{"compound": "bare a-InGaZnO₄ surface", "system": "surface Zn atom (bonded to 3 O, and to O of the adsorbate; 1.6 Å below the adsorbate-free surface's top heavy atom) beside intact adsorbed H2O, adsorbed at an areal density of 0.86/nm²", "method": "r2SCAN on r2SCAN+rVV10 geometries", "remark": "one small patch, and a learned potential made the glass; at best metastable, as a reacted form is lower", "ground-state Bader charge of Zn [e]": 1.32, "q_Bader(Zn) with the core hole (hole charge included) [e]": 1.92}